Computed values

amorphous Nb2O5, reaction Nb-O + HCl → Nb-Cl + H-O of one molecule with one Nb-O bond, at one 1.94 Å bond picked as typical, with the attacked Nb bonded to 7 O, and the leaving O to 2 Nb at an angle of 166° to the bond, before the molecule comes by r²SCAN+rVV10 (remark: a learned potential made the glass) → Bader charge on Nb at the site of attack 2.83 e, Bader charge of the leaving oxygen -1.12 e